{"formula": "amorphous SiO2 surface with an OH density of 4.1 nm⁻²", "case": "reaction O-H* + MoO2Cl2 → O-MoO2Cl* + HCl at a full inhibitor layer of 1,3-dimethylimidazol-2-ylidene (bound by IMe + H* → C5H9N2*; 0.7 per nm²), 1.45 nm² cell, gas at 10 Pa", "xc": "transition-state theory on rev-vdW-DF2//r2SCAN+rVV10", "remark": "not checked against measurements; one patch of a glass that a learned potential made; the slab has a lower form; with estimated vibrations", "Arrhenius activation energy for reaction from the adsorbed state (400 °C) [eV]": 1.22, "decadic logarithm of the rate coefficient in s⁻¹ for reaction out of the adsorbed state at 400 °C": 4.1, "log10 of the reverse rate constant in s⁻¹ at 400 °C": 11.8, "log10 of the reactive sticking probability at 400 °C": -4.1}